Simulation summary

## Sc4Fe3RuIn4 [Imm2, #44]
BEEF-vdW results
density of states within about 0.4 eV of the Fermi level: 0.754 states/eV per atom
spin polarisation near the Fermi level: -38.66 %
largest spin moment on one atom: 1.685 μB

## Ba2Rh4Ge2AsP [Amm2]
r2SCAN+SOC results
density of states within about 0.4 eV of the Fermi level: 0.442 states/eV per atom
energy of mixing from BaRh2GeP and BaRh2GeAs in the I4mm structure: 1.587 meV/atom

## NiRh3Zr8 [P422, #89]
HSE06 hybrid DFT results
density of states within about 0.4 eV of the Fermi level: 0.913 states/eV per atom
highest zone-centre vibration of the computed cell: 228.8 cm⁻¹
energy of mixing from RhZr2 and NiZr2 in the I4/mcm structure: 1.189 meV/atom

## SrPdMnSiGe [C2, #5]
PBEsol+SOC results
density of states within about 0.4 eV of the Fermi level: 0.611 states/eV per atom
largest spin moment on one atom: 2.965 μB
largest orbital moment on one atom, in size: 0.003 μB